Calculated properties

Formula  Case  Functional  Remark  Segregation energy from a substitutional site in bulk Mo (negative if bound) [eV]
Pd at the bcc Mo Σ9 (221)[1-10] symmetric tilt GB  solute swapped for a Mo atom 2.3 Å from the plane of the boundary, one per 0.89 nm² of boundary area  DFT (r2SCAN)  this method missed its lab check  -0.99